Calculated properties

According to LDA, Mn2Cd2AsPI2 in P3m1 (1 + 1 superlattice) has a net magnetization of 1.01 μB/atom. At the MACE-MPA-0 (machine-learned potential) level, ordered WSi0.5Ge0.5 in Pmm2 shows an atomic volume of 15.5 Å3/atom. At the PBE level, ordered In0.5Al0.5P in P-4m2 shows an atomic volume of 23.4 Å3/atom. At the PBE level, Cd3ZnS2TeSe in Pm (2 + 2 superlattice) (remark: doubtful: the gap is so narrow that the bands may be inverted) shows a me* of 0.08 m0. At the RPBE level, ScGaAlBP4 in P1 (2 + 2 superlattice) shows a me* of 0.44 m0. According to LDA, a two-dimensional (2D) nanosheet of PtSSe (two layers, parallel, Se over S) (remark: doubtful) has an E_vac − E_VBM of 6.38 eV. At the PBE level, Sr2ZrTiO6 in P4/mmm (2 + 2 superlattice) shows an atomic volume of 13.5 Å3/atom. According to PBEsol, HfGeSi2O8 in Imm2 (1 + 1 superlattice) has a formation enthalpy of -2.64 eV atom⁻¹.